First-principles data

r²SCAN+rVV10 gives monoclinic (P21/c) Hf0.5Zr0.5O2 (clamped to the polar phase's (011) plane at +1% biaxial strain, in its own lowest orientation, one quasi-random Hf16Zr16O64 cell) a mean bond length around Hf of 2.119 Å.
r²SCAN+rVV10 gives monoclinic (P21/c) HfO2 with Sc on 6.25% of the cation sites and compensating vacancies on 1.56% of the O sites (clamped to the polar phase's (001) plane at +2% biaxial strain, in its own lowest orientation, one quasi-random Hf30Sc2O63 cell) a mean bond length around Hf of 2.121 Å.